r²SCAN run on PdPt2Au in R-3m finished: volume = 15.7 Å3/atom
r²SCAN run on Mn2NF in Cmmm finished: volume = 12.1 Å3/atom